First-principles data

sulvanite-type Cu3NbTe4 (temperature: 600, bands: hse06, carriers: holes, doping: 19) was studied in AMSET without the carriers' screening of phonons (r²SCAN's bands fitted to HSE06's, with spin-orbit coupling), where its p-type Seebeck coefficient S (10¹⁹ cm⁻³, 600 K, AMSET) equals 377 μV K⁻¹.